Simulation summary

α-PbO2-phase TiO2 with 2 Sc on the Ti sublattice and 2 F on the O sublattice per 8-f.u. supercell, lowest-energy configuration in the search, zero-stress geometry, symmetry P-1 by HSE06 on r2SCAN+rVV10 geometries (remark: not checked against measurements; the α-PbO2-type cell's phonons weren't tested) => calculated band gap Eg 4.5 eV
polar orthorhombic (Pca21) ZrO2 with Mg on 3.12% of the cation sites and compensating vacancies on 1.56% of the O sites, Zr31MgO63 SQS supercell, one configuration, matched to the polar phase's (001) plane at +1% biaxial strain, own lowest-energy orientation by r2SCAN+rVV10 (remark: not checked against measurements) => calculated band gap Eg (counting any defect levels) 4.0 eV
wurtzite-type GaN with calcium substituted on 16.7% and titanium on 16.7% of the cation sites, (0001) growth plane, 0% biaxial strain, disorder represented by a single quasi-random Ga32Ca8Ti8N48 supercell by HSE06 on r2SCAN+rVV10 geometries (remark: this method missed its lab check) => calculated band gap Eg (counting any defect levels) 2.6 eV
polar orthorhombic (Pca21) HfO2 with Pb on 3.12% of the cation sites and compensating vacancies on 1.56% of the O sites, stress-free, one quasi-random Hf31PbO63 cell, lowest unconstrained path found for polarization reversal in 32 formula units by HSE06 on r2SCAN+rVV10 geometries => calculated band gap Eg (at the transition state) 4.3 eV
GaN (wurtzite), Gd content 8.33% of cation sites, (0001) growth plane, -3% biaxial strain, disorder represented by a single quasi-random Ga44Gd4N48 supercell by HSE06 on r2SCAN+rVV10 geometries (remark: this method missed its lab check; 4f levels left out) => calculated band gap Eg (counting any defect levels) 3.3 eV
aluminum-doped TiO2 anatase (4 Al in place of titanium and 2 vacant oxygen sites in 8 formula units), lowest-energy configuration found, zero stress, space group P1 by DD-PBE0 on r2SCAN+rVV10 geometries (remark: not checked against measurements; the anatase cell is probably only metastable; the anatase cell is partly reconstructed) => calculated band gap Eg 5.5 eV
an antiparallel bilayer of InSe in AbbA BaaB stacking, sites lettered from the bottom, anions in capitals by optB86b-vdW (remark: not checked against measurements) => calculated band gap Eg 1.1 eV
3-layer stack of BN in Ab Bc Ca stacking, stacking order: bottom → top, anions: uppercase by HSE06 on r2SCAN+rVV10 geometries (remark: not checked against measurements) => calculated band gap Eg 5.6 eV
(Zn, Si)-codoped GaN in the rocksalt structure (25% and 25% of cation sites, respectively), fully relaxed, single Ga24Zn12Si12N48 SQS by HSE06 on r2SCAN+rVV10 geometries (remark: this method missed its lab check) => calculated band gap Eg (counting any defect levels) 2.4 eV
(111) superlattice composed of the perovskites SrTiO3 and CaTiO3, 1/3 cation-layer sequence, zero stress, sp. gr. P21 by DD-PBE0 on r2SCAN+rVV10 geometries (remark: not checked against measurements) => calculated band gap Eg 3.8 eV
tetragonal Hf0.5Zr0.5O2 (P42/nmc), fully relaxed, single Hf16Zr16O64 SQS by HSE => calculated band gap Eg 6.0 eV
polar orthorhombic (Pca21) ZrO2 with In on 6.25% of the cation sites and compensating vacancies on 1.56% of the O sites, (001) growth plane, +2% biaxial strain, disorder represented by a single quasi-random Zr30In2O63 supercell by GGA-PBEsol (remark: not checked against measurements) => calculated band gap Eg (counting any defect levels) 3.4 eV
tetragonal (P42/nmc) phase of HfO2 doped with Sm on 6.25% of cation sites, with 1.56% of the O sites vacant for charge compensation, fully relaxed, single Hf30Sm2O63 SQS by r²SCAN (remark: not checked against measurements; the tetragonal cell is distorted, and is tetragonal only on average; 4f levels left out) => calculated band gap Eg (counting any defect levels) 4.9 eV
8-layer stack of H-MoTe2 in AbA BcB CaC AbA BcB CaC AbA BcB stacking, stacking order: bottom → top, anions: uppercase by rev-vdW-DF2 with spin-orbit coupling (remark: not checked against measurements) => calculated band gap Eg 0.5 eV
layered hexagonal (held flat) AlN with B on 4.17% of the cation sites, clamped to the wurtzite phase's (0001) plane at 0% biaxial strain, one quasi-random Al46B2N48 cell by DFT-LDA (remark: the same calculation in HSE06 missed its lab check) => calculated band gap Eg (counting any defect levels) 3.6 eV
wurtzite GaN doped with Sc (50% of all cation sites), with the dopants filling adjacent c-planes in sequence, Ga24Sc24N48 cell at its equilibrium lattice parameters by HSE06 on r2SCAN+rVV10 geometries (remark: this method missed its lab check) => calculated band gap Eg (counting any defect levels) 3.6 eV